DFT results

[r2SCAN+rVV10] Sn2SiF8 (C2/m): formation energy = -2.89 eV per atom
[DFT-r2SCAN] NaCuZrS3 (No. 63): formation energy = -1.41 eV per atom
[DFT-r2SCAN] rock-salt lithium fluoride: formation energy = -3.17 eV per atom [experiment: formation enthalpy -3.197 eV/atom (single crystal, 298.15 K)]
[r2SCAN+rVV10] Te2SeO7 (No. 31): formation energy = -0.94 eV per atom
[DFT-r2SCAN] Y5C (No. 166): formation energy = -0.18 eV per atom
[DFT-r2SCAN] skutterudite CeRu4P12: formation energy = -0.77 eV per atom
[r2SCAN+U] FeSO3 (R-3): formation energy = -1.44 eV per atom
[r2SCAN+U] MnNbO3 (P-1): formation energy = -2.54 eV per atom